Computed values

Q: What does DFT (r2SCAN) give for IrNi₂Zn₄ in I4/mmm, no. 139?
A: The Vzz at the Ir nucleus is 11.0 ×10²¹ V/m² and the Ir quadrupolar asymmetry parameter ηQ is 0.00.

Q: What does r2SCAN+rVV10 give for Br₄HgTl₂ in C2/m, no. 12?
A: The Vzz at the Hg nucleus is -28.8 ×10²¹ V/m², the Hg quadrupolar asymmetry parameter ηQ is 0.30, the size of the Hg NMR quadrupolar coupling CQ is 269 MHz and the highest NQR transition frequency for Hg is 137 MHz.

Q: What does DFT (r2SCAN) give for Ta2Rh3Pt3 in Pmmm?
A: The Vzz at the Ta nucleus is 0.51 ×10²¹ V/m², the Ta quadrupolar asymmetry parameter ηQ is 0.50, the size of the Ta NMR quadrupolar coupling CQ is 39.2 MHz and the highest NQR transition frequency for Ta is 8.20 MHz.

Q: What does DFT (r2SCAN) give for Hf2PtZn in Amm2?
A: The Vzz at the Pt nucleus is 30.6 ×10²¹ V/m² and the Pt quadrupolar asymmetry parameter ηQ is 0.04.